formula & symmetry & case & theory & net spin magnetisation per cell [Bohr magnetons] & maximum site-projected spin moment [Bohr magnetons] \\
\hline
Cs2Tl2Cl3F3 & R3m & Si substituting for Tl (site 1 of 2), 1 in 6 & PBE & 1 & 0.217 \\